First-principles data

SOGGA gives the point defect P_Co⁰ in CoRuP2 [No. 11] (32-atom supercell, referenced to the pure elements) (remark: doubtful: it includes the strain energy of another functional's geometry) an energy of formation of 2.6 eV.

MACE-MPA-0 (machine-learned potential) gives the point defect V_Pd⁰ in TaPdCu4 [No. 216] (24-atom supercell, referenced to the pure elements) an energy of formation of 3.2 eV.

vdW-DF3-opt1 gives the point defect V_S⁰ in Cu2HfSSe2 [No. 2] (24-atom supercell, referenced to the pure elements) (remark: doubtful: it includes the strain energy of another functional's geometry) an energy of formation of 4.1 eV.

r2SCAN predicts that a neutral As vacancy (next to 3 Ga and 1 In) in In3Ga3As2Sb4 [Cm] (36-atom cell, from the pure elements) (remark: doubtful) has an energy of formation of 2.7 eV.

AM05 predicts that a neutral Pd vacancy (6-fold site) in Ca3Pd7Ag2 [C2/m] (36-atom cell, from the pure elements) (remark: doubtful: it includes the strain energy of another functional's geometry) has an energy of formation of 1.8 eV.

r2SCAN gives the point defect As_In⁰ in InAl5As6 [No. 5] (48-atom supercell, referenced to the pure elements) an energy of formation of 2.1 eV.

PET-OMat-S (machine-learned potential) predicts that a neutral Zn vacancy in Ti4ZnGe7 [I-4m2] (48-atom cell, from the pure elements) has an energy of formation of 1.0 eV.

PET-OMat-S (machine-learned potential) gives the point defect Ga_Sb⁰ (site 2 of 3) in Ga7P2As2Sb3 [No. 8] (28-atom supercell, referenced to the pure elements) an energy of formation of 1.0 eV.

optPBE-vdW gives the point defect V_Sr⁰ in SrCu2Al3 [No. 63] (24-atom supercell, referenced to the pure elements) (remark: doubtful: it includes the strain energy of another functional's geometry) an energy of formation of 2.1 eV.

PET-MAD-S 1.6 (machine-learned potential) gives the point defect V_Sr⁰ in Sr2AuCu3Sn4 [No. 115] (30-atom supercell, referenced to the pure elements) an energy of formation of 3.4 eV.

r2SCAN+rVV10 predicts that the point defect V_Mo⁰ (site 2 of 3) in ordered W0.25Mo0.75Se1.25Te0.75 [No. 6] (24-atom supercell, referenced to the pure elements) has an energy of formation of 4.0 eV.

LDA gives the point defect V_Ga⁰ (site 4 of 4) in ordered In0.5Ga0.5P0.75As0.25 [No. 1] (32-atom supercell, referenced to the pure elements) (remark: doubtful: it includes the strain energy of another functional's geometry) an energy of formation of 3.8 eV.